| formula | symmetry | system | theory | remark | result |
|---|---|---|---|---|---|
| Ge | - | interstitial H atom next to C at a substitutional site, at the measured lattice, charge 0, C3v symmetry, local vibrational mode: the highest of 4, mainly a stretch of C-H | HSE06 hybrid DFT | - | harmonic frequency calculated in the 64-atom host supercell with one k-point 2790 cm⁻¹ |
| beta-Ga₂O₃ | - | S substitutional on O next to a S substitutional on O, charge +1, spin 1/2, on the O site with 3 Ga at a mean 1.91 Å and the O site with 3 Ga at a mean 1.91 Å, about Ci symmetry, nucleus: Ga with 3 O at 1.81 to 1.83 Å and 1 S at 2.22 Å, 2.22 Å from the atom with the most spin, mean of 2 alike | PBEsol on HSE06 geometries | this charge is never the stable one; the isotropic part lacks core polarization | A_iso(⁶⁹Ga) -22.7 MHz; ⁶⁹Ga anisotropic hyperfine parameter b (A∥ = a + 2b) -0.91 MHz |
| Ba/Nb co-substituted Pca2₁ HfO₂ (Ba on 6.25% of cation sites, Nb on 12.5% of cation sites) | - | σ = 0, Hf₂₆Nb₄Ba₂O₆₄ SQS (one configuration), homogeneous P reversal through Pbcm, O anions traversing the metal planes | DFT-LDA | not checked against measurements | ΔEsw (switching barrier) 92.8 meV per formula unit; energy of the switched state relative to the initial state, with the dopant sites unchanged 2.5 meV per formula unit; ½ΔP on switching, c-axis component 62.9 μC cm⁻² |
| reaction of Si(OCH₃)(OH)₃ with H₂O to form Si(OH)₄ and CH₃OH in the gas phase | - | - | transition-state theory with Eckart tunneling on PBE0-D3(BJ)//ωB97X-D3(BJ) | the same calculation in ωB97M-V missed its lab check on rates | log10 k at 100 °C (high-pressure limit, k in cm³ molecule⁻¹ s⁻¹) -25.0; log10 k at 200 °C (high-pressure limit, k in cm³ molecule⁻¹ s⁻¹) -22.8; log10 k at 300 °C (high-pressure limit, k in cm³ molecule⁻¹ s⁻¹) -21.4; log10 k at 400 °C (high-pressure limit, k in cm³ molecule⁻¹ s⁻¹) -20.4 |
| the reaction Rh(CH2CHCHCH2)(Cp)* → Rh(CH2CHCCH2)(Cp)* + H* on Rh(111) precovered with 12.7 H per nm² | - | 1.57 nm² cell | harmonic transition-state theory on optB88-vdW//rev-vdW-DF2 | the same calculation in rev-vdW-DF2 missed its lab check on clean surfaces' barriers; an adsorbate's ring lies on the surface, and has nearly left its metal; an adsorbed state may be short-lived; the barrier may be too high, as the path starts above the reactants' lowest state; may be too fast, as any rise to the separated fragments isn't counted | 200 °C forward rate constant, log10(k/s⁻¹) -3.4; 300 °C forward rate constant, log10(k/s⁻¹) -0.5; 400 °C forward rate constant, log10(k/s⁻¹) 1.5 |
| gaseous PbH2 | - | name: lead dihydride | binary-encounter-Bethe (BEB) theory on G0W0 levels//ωB97X-D3(BJ) | not checked against measurements; too low, as an outer core shell is left out | ionization rate constant Kiz for Maxwellian electrons at Te = 2 eV 5e-16 m³/s; ionization rate constant Kiz for Maxwellian electrons at Te = 3 eV 3.2e-15 m³/s; ionization rate constant Kiz for Maxwellian electrons at Te = 5 eV 1.6e-14 m³/s; ionization rate constant Kiz for Maxwellian electrons at Te = 10 eV 6.1e-14 m³/s |
| c-BN | - | interstitial H atom next to a C substitutional on N, charge -1, spin 1/2, about Cs symmetry, nucleus: N with 4 B at 1.55 to 1.57 Å, 2.54 Å from the atom with the most spin | DD-PBE0 on HSE06 geometries | this charge is never the stable one | isotropic ¹⁴N hfcc 9.31 MHz; dipolar hyperfine coupling T of ¹⁴N (A∥ = A_iso + 2T) 0.60 MHz; e²Qq/h (¹⁴N) -0.14 MHz; spin-up minus spin-down electron count in the atom's Voronoi cell 0.016 electrons |
| W | Pm3̄n | Fe dissolved | optB86b-vdW on r2SCAN geometries | the same calculation in r2SCAN missed its lab check on differences between solutes | activation energy for vacancy-mediated diffusion at equilibrium, referenced to the most stable site 6.33 eV |
| Cl-covered Si₀.₅Ge₀.₅(100) surface (2×1, 1 Cl on each dimer atom) | - | etch step H(g) → H (on the site's neighbour Si), with none of the surface's bonds parted (the first reaction of H• near the Si-Si back bond of (*Si)2SiCl2; once the site has reacted with 1 Cl2), near the site: one Si that starts bonded to Si at 2.33, Si at 2.35, Si at 2.35 and Ge at 2.41 Å, 1.22 nm² cell | HSE06-D3(BJ)//r2SCAN+rVV10 with a ωB97M-V cluster correction | r2SCAN+rVV10 missed its lab check on barriers; another bond may react more easily; includes the strain of a crowded layer; one random arrangement of the alloy; semilocal DFT tends to lower or remove radicals' barriers; the saddle may be that of another motion | energy barrier from the adsorbed reactants to the transition state 0.18 eV; ΔE‡ measured from the separated reactants 0.15 eV; largest energy rise from any state to a later one on the reaction profile (overall barrier) 0.18 eV |
| the first intermediate in the aqueous cleavage of the Ta-N bond of TaO(OH)2-NHTaO(OH)2 (a cluster model of the oxidised surface of a nitride of Ta) by HF2⁻ | - | 3 further explicit waters, etchant at 1 mol/L, a path on which the metal first binds the new group; at this point: with the bond whole and a new group other than water on the metal | ωB97M-V/SMD//B3LYP-D4 | - | Ta-N Wiberg bond order (bond to the leaving group) 0.44; central Ta atomic charge (IAO) 2.00 e; leaving N atom charge (IAO) -0.96 e; Wiberg bond index of the newly formed Ta–F bond 0.54 |
| SiC | P63mc | In on Si's site at the Si core of the basal 90° Shockley partial, 4H polytype, Burgers vector 1/3⟨1-100⟩, line along ⟨11-20⟩, glide plane (0001), core structure: glide set, with the double-period reconstruction, one defect per 12.3 Å of line | HSE06 on r2SCAN geometries | the same calculation in r2SCAN missed its lab check in Si | binding energy to the dislocation (positive = attractive) at a Fermi level 0.6 eV above the VBM 2.14 eV; binding energy to the dislocation (positive = attractive) at a Fermi level 2.91 eV above the VBM 1.21 eV |
| baddeleyite (ZrO₂) | - | Hf substitutional on Zr next to a Ga substitutional on Zr, charge 0, spin 1/2, about C1 symmetry, nucleus: Hf with 7 O at 2.04 to 2.27 Å, part of the defect, 5.76 Å from the atom with the most spin | PBEsol on HSE06 geometries | a lower, rearranged state exists | spin-up minus spin-down electron count in the atom's Voronoi cell 0.000 electrons |
| a-In–Ga–Zn–O with cation ratio In:Ga:Zn = 1:3:6 | - | Ga atom (bonded to 4 O at 1.85 to 1.91 Å), pristine, quenched model 5 | r2SCAN meta-GGA | such values missed their lab check; a learned potential made the glass | nuclear quadrupole coupling constant C_Q of ⁷¹Ga 14.4 MHz; ηQ 0.81 |
| macedonite (TiPbO₃) | - | Rh substitutional on Ti | HSE06 hybrid DFT | a charge may not be stable; a lower state may be missing | lowest thermodynamically stable charge state -3 e |
| reaction Al(iPr-amd)(C2H5)2* → Al(iPr-amd)(C2H5)* + C2H5* on Al/Cu-terminated η2-CuAl(001) (axes b < c < a) | - | iPr-amd: N,N'-diisopropylacetamidinate | optB88-vdW//rev-vdW-DF2 | this method puts whole depositions too far uphill | energy change of the surface reaction, each species adsorbed on its own -1.18 eV |
| wurtzite BeO | P63mc | B on Be's site, charge -1, Cs symmetry | r2SCAN meta-GGA | - | mean separation of the defect's boron atom from 3 neighbouring oxygen atoms 1.541 angstrom; total spin moment m_spin 0 Bohr magnetons |
| reaction MoCp2Cl2(g) + 5/4 HCOOH(g) → Mo(s) + 7/4 CpH(g) + 5/2 CO(g) + 2 HCl(g) | - | - | optB88-vdW//rev-vdW-DF2 | this method missed its lab check, putting depositions too far uphill | electronic energy change of the reaction, ΔE 4.03 eV; ΔrG at 200 °C, pi = 1 bar for every gas 0.57 eV; ΔrG at 300 °C, pi = 1 bar for every gas -0.06 eV; ΔrG at 400 °C, pi = 1 bar for every gas -0.68 eV |
| shorted metal-ferroelectric-metal structure of Pca2_1 Hf₀.₅Zr₀.₅O₂(001) with Ti-terminated TiN(111) as top and bottom electrodes | - | 8 cation planes thick, ordered alloy, rock-salt TiN strained to fit the film, abrupt single-domain model, polarization counted from cubic fluorite, with 1/6 O removed for each outermost cation at its top interface, at the bottom electrode | r2SCAN+rVV10 | this method missed its lab check; a band edge is near the Fermi level in r2SCAN+rVV10, so carriers may spill into the film; includes any change in the interface's bonding | effective screening length of the metal–ferroelectric interface 0.042 angstrom |
| α-cristobalite SiO₂(101) with a single-silanol surface concentration of 4.9 × 10¹⁴ cm⁻² | - | reaction O-Zr(NMe2)3* + H2 → O-ZrH(NMe2)2* + HNMe2 (co-reactant's ligand exchange; following O-H* + Zr(NMe2)4 → O-Zr(NMe2)3* + HNMe2; the grafted Zr is bonded to one O and one OH of the surface), lateral cell size 1.63 nm² | r2SCAN+rVV10 | the starting surface has a lower form | zero-point correction to the barrier height measured from the adsorbed reactants 0.08 eV; ΔZPE (separated reactants → transition state) 0.12 eV; ZPE contribution to the adsorption energy of the intact reactant 0.04 eV; ΔZPE (separated reactants → separated products) 0.18 eV |
| Ge on Ga's site with added H near the interface of amorphous HfO2 on amorphous InGaZnO4 | - | 2.9 Å into the amorphous InGaZnO4 from interface 1 | r2SCAN meta-GGA | one site in one model; includes a wider rearrangement of the stack; not checked against measurements | energy required to remove the H atom to a free neutral atom at fixed defect charge +1 2.05 eV |
| insertion Si(CH₃)₄(g) + SiCl₂(g) → CH₃Si(CH₃)₂SiCl₂CH₃(g) | - | - | CCSD(T)//ωB97X-D3(BJ) | - | enthalpy of reaction at 298 K -152.9 kJ/mol |
| one vanadium atom on an unsupported 1H-WS₂ monolayer with two neighbouring columns of sulfur removed | - | - | HSE06+rVV10 on r2SCAN+rVV10 geometries | the same calculation in r2SCAN+rVV10 missed its lab check | transition-state energy for penetration relative to the free atom -1.62 eV; energy of the penetration transition state referenced to the adatom on the pristine sheet -0.10 eV |
| Si₂Cl₆* → SiCl₂SiCl₃* + Cl* over Si-terminated tetragonal MoSi₂(112) in the presence of 2.4 (CH₃)₃CN per nm² | - | lateral cell area: 1.65 nm² | optB88-vdW//rev-vdW-DF2 | the same calculation in rev-vdW-DF2 missed its lab check on clean surfaces' barriers; the barrier may be too low, as DFT didn't follow the whole path | energy barrier for the surface reaction from the adsorbed initial state 0.59 eV; transition-state energy relative to the gas-phase reactant -0.14 eV |
| Al adatom on Ag(100) | - | - | transition-state theory on PBEsol with r2SCAN+rVV10's prefactor | the same calculation in r2SCAN+rVV10 missed its lab check on barriers | adatom hop rate per path along the easy diffusion direction at 25 °C 180 s⁻¹; adatom hop rate per path along the easy diffusion direction at 100 °C 24000 s⁻¹; adatom hop rate per path along the easy diffusion direction at 250 °C 6.2e+06 s⁻¹; adatom hop rate per path along the easy diffusion direction at 400 °C 1.3e+08 s⁻¹ |
| BaF₂ (111) surface | - | reaction Ba* + CO(g) → Ba(CO)* at a top Ba atom (originally bonded to 7 F), A = 1.48 nm² per surface cell | rev-vdW-DF2//r2SCAN+rVV10 | not checked against measurements | energy of reaction for ligand uptake -0.16 eV |
| free-standing wurtzite (P6_3mc) ZnO(0001) slab with 6 cation layers | - | 4 H⁺ on the negative surface balanced by as many NH₂⁻ on the positive surface, adsorbed in a 36 Å² (2×2) cell | LDA on r2SCAN+rVV10 geometries | not checked against measurements; includes the effect of the field from its faces' net charge; the bare film is only metastable | adsorption energy ΔE_ads of NH₃ on the bare slab, normalized per pair of surface charges added (negative if stabilizing) -1.036 eV |
| OH on Al/Rh-terminated RhAl(110) with 3.0 preadsorbed AlCl per nm² | - | lateral cell area: 1.01 nm² | RPBE//rev-vdW-DF2 | the same calculation in rev-vdW-DF2 missed its lab check on clean surfaces; the search may have missed a lower arrangement of the layer | E_f (vs. H₂O(g), H₂(g)) -0.14 eV; coverage-induced change in adsorption energy from the clean surface (positive if weaker) 0.04 eV |
| GaN | - | P substitutional on N next to a Fe substitutional on Ga, lowest formation energy configuration for each q | HSE06 hybrid DFT | not checked against measurements | relaxation volume ΔV_rel of the 0 charge state 14.7 Å^3; biaxial strain coefficient of the formation energy, (001) plane, tensile strain positive, charge state q = 0 -300 meV/%; strain derivative of the defect formation energy under uniaxial tension along [100], charge state 0 -102 meV/% |
| second reaction intermediate (IM2) in the aqueous-phase In–P scission of the InP model cluster In(OH)₂(H₂O)-PH₂ by HF | - | 4 further explicit waters, etchant at 1 mol/L, a path on which the metal first binds the new group; at this point: with the bond whole and a new group other than water on the metal | B3LYP-D4/C-PCM | - | In–P_LG distance (LG: leaving group) 2.771 angstrom; length of the new In-F bond 2.122 angstrom; angle of the new bond relative to the bond to the leaving group 178 deg |
| hydrolytic Si–Si scission of Si(OH)₃-Si(SiH₃)(GeH₃)₂, a cluster model for SiGe, in water | - | 3 additional explicit water molecules, pure water, associative mechanism | LC-ωPBE-D3(BJ)/SMD//B3LYP-D4 | this method missed its lab check | ΔG(separated reactants → reactant complex) at 25 °C 6.0 kJ/mol; Gibbs free energy of the first transition state (Si-O bond formation) relative to the separated reactants at 25 °C 61.3 kJ/mol; ΔG(INT1, adduct) at 25 °C relative to separated reactants 47.8 kJ/mol; Gibbs free energy of TS2 (Si–Si cleavage and H transfer) relative to the separated reactants at 25 °C 95.4 kJ/mol; relative Gibbs energy ΔG of INT2 (bond cleaved, incoming group bound to the central atom, 25 °C, separated reactants as zero) 63.3 kJ/mol; free energy of the product complex with respect to the isolated reactants at 25 °C -76.3 kJ/mol |
| Si on C's site near the interface of nitrided SiO2 on the polar faces of 4H-SiC | - | 6.4 Å into the 4H-SiC from interface 1, the Si face, (0001), of 4H-SiC against nitrided SiO2, at a site bonded to 4 Si | TASK | one site in one model; shallow levels aren't counted | thermodynamically stable charge state with EF at the 4H-SiC valence band maximum 1 e; lowest-formation-energy charge state at the 4H-SiC conduction band minimum 0.00 e |
| additional F atom in a-Ti₄₇N₃₃O₂₀ | - | averaged over structural models | r2SCAN meta-GGA | not checked against measurements; the glass itself settled at a saddle, which makes this unsure; a cell of the glass isn't fully settled; the settled glass's own saddles weren't calculated, which makes the barrier unsure; a learned potential made the glass | ZPE correction to the permeation activation energy, relative to gaseous F₂ 0.02 eV |